Simulation summary

[HISS] an O vacancy with added 2 F near the interface of amorphous HfO2 on amorphous In2O3, 0.6 Å into the amorphous In2O3 from interface 1 (remark: one site in one model; shallow levels aren't counted): stable charge state q at EF = EV (amorphous In2O3) = 2 e, equilibrium charge state at EF = EC in a-In2O3 = 0.00 e